Q: What does HSEsol give for Ta3NbW2C3 [P3m1] (P3m1 chemical order, 12% hetero-pairs)?
A: The DOS within ~0.4 eV of EF is 0.279 states/eV per atom.

Task: estimate the BEEF-vdW result for Y3NiLiCuAl3 [P-62c] (under biaxial strain of +0.8% in the (0001) plane).
Answer: DOS within ~0.4 eV of EF 0.801 states/eV per atom

Q: What does PBEsol give for Ti8FeCo3In4 [P1] (at p = 8 GPa)?
A: The DOS within ~0.4 eV of EF is 0.890 states/eV per atom.

Q: What does BEEF-vdW give for ordered Ti4Sn0.5Ge0.5N2O [Imm2] (under biaxial strain of -3.6% in the (001) plane)?
A: The DOS within ~0.4 eV of EF is 0.501 states/eV per atom.

Q: What does rev-vdW-DF2 give for CrMn3Te8 [R-3m]?
A: The DOS within ~0.4 eV of EF is 0.571 states/eV per atom, the spin polarization near EF is -0.99 % and the maximum spin magnetic moment on a single atom is 2.966 Bohr magnetons.

Task: estimate the PBEsol result for Nb2Se [C2/m].
Answer: DOS within ~0.4 eV of EF 0.601 states/eV per atom

Task: estimate the PBEsol result for LuCoAl4 [Cmcm] (same cell size and shape as LaCoAl4).
Answer: DOS within ~0.4 eV of EF 0.409 states/eV per atom

Q: What does PBEsol give for MgPd4O8 [R-3m] (+3.6% shear strain between [11-20] and [1-100]) (remark: doubtful: the cells may differ in a second way, such as a distortion that only some of them made, so their differences needn't come from the stated change)?
A: The DOS within ~0.4 eV of EF is 0.482 states/eV per atom.

Q: What does LDA give for TiW2AlC2 [P63/mmc] (under biaxial strain of +3% in the (0001) plane)?
A: The DOS within ~0.4 eV of EF is 0.452 states/eV per atom.

Q: What does SCAN give for RaCrS2 [P4/nmm] (FM ordering)?
A: The DOS within ~0.4 eV of EF is 0.177 states/eV per atom, the spin polarization near EF is 98.67 % and the maximum spin magnetic moment on a single atom is 3.674 Bohr magnetons.

Q: What does AM05 give for Sc2CrMnCSi2 [Cm] (Cm chemical order, 100% hetero-pairs)?
A: The DOS within ~0.4 eV of EF is 0.647 states/eV per atom, the spin polarization near EF is 2.53 % and the maximum spin magnetic moment on a single atom is 0.920 Bohr magnetons.

Task: estimate the TPSS result for Mo3InC2 [P63/mmc].
Answer: DOS within ~0.4 eV of EF 0.692 states/eV per atom

Q: What does rVV10 give for TiFeN [P4/nmm] (spins up-up-down-down)?
A: The DOS within ~0.4 eV of EF is 0.776 states/eV per atom, the maximum spin magnetic moment on a single atom is 1.652 Bohr magnetons and the energy relative to the FM-initialized state is 136.8 meV per Fe atom.

Task: estimate the LDA result for Zr2WReS8 [Pmm2] (+4.5% shear, axes [100] and [001]).
Answer: DOS within ~0.4 eV of EF 0.422 states/eV per atom

Q: What does optPBE-vdW give for SrAg2IrF8 [P2/m]?
A: The DOS within ~0.4 eV of EF is 0.513 states/eV per atom, the spin polarization near EF is -25.66 % and the maximum spin magnetic moment on a single atom is 0.522 Bohr magnetons.

Task: estimate the r2SCAN result for ordered HfTa0.5Nb0.5Cr4 [P-4m2].
Answer: DOS within ~0.4 eV of EF 0.644 states/eV per atom, GH 85.13 GPa, Hill-averaged Young's modulus 227.0 GPa, stiffness matrix element C11 344.6 GPa, stiffness matrix element C12 158.4 GPa and stiffness matrix element C13 177.1 GPa